Simulation summary

According to r2SCAN meta-GGA, Al3Mn (space group Pnma) has a ρλ figure of merit along the worst transport axis of 20.5 ×10⁻¹⁶ Ω m² and a spin polarization of the current of 3 %.

At the r2SCAN meta-GGA level, Al2Y3Si2 (space group Immm) shows a ρλ figure of merit along the worst transport axis of 95.5 ×10⁻¹⁶ Ω m².